Calculated properties

We ran r²SCAN+rVV10 on Pt2SeS3 [P-3m1] (remark: doubtful: it includes the strain energy of another functional's geometry) and found that its mixing energy relative to PtSe₂ and PtS₂ in the P3̄m1 structure is 2.873 meV/atom.
When PtSeS [P3m1] is calculated with r²SCAN+D3(BJ), the mixing energy relative to PtSe₂ and PtS₂ in the P3̄m1 structure is 11.64 meV/atom.